Q: What does r2SCAN+rVV10 give for a (100)-oriented surface of magnesium silver aluminum sulfide (Mg₂AgAlS₄) in I-42m (14.2 Å film)?
A: The valence band maximum below the vacuum level is 6.5 eV.